Calculated properties

Calculations on Ni9ZnSi2 (P4/mmm, no. 123) with PET-OMat-S (machine-learned potential) yield a formation energy per atom of -0.34 eV atom⁻¹.
With HSE, we obtain for VGaSe2 (R-3m, no. 166) (remark: doubtful: it includes the strain energy of another functional's geometry) a formation energy per atom of -0.48 eV atom⁻¹.
Calculations on NbWAl6 (Cmmm, no. 65) with DFT-LDA (remark: doubtful: it includes the strain energy of another functional's geometry) yield a formation energy per atom of -0.29 eV atom⁻¹.
With GGA-PBEsol, we obtain for TiCrAl6 (P4/mmm, no. 123) a formation energy per atom of -0.27 eV atom⁻¹.